{"formula": "Ti4Ru2RhBi2", "sg": "I4/mmm", "xc": "DFT (r2SCAN)", "incompressibility [GPa]": 65}